DFT results

Task: estimate the r²SCAN+rVV10 result for CO₂ adsorbate on the clean (111) surface of platinum (molecular adsorbate, areal density 0.94 nm⁻²).
Answer: closest-contact distance between adsorbate O and surface Pt atoms not bonded to each other 3.16 Å and largest change in C–O bond distance upon adsorption 0.002 Å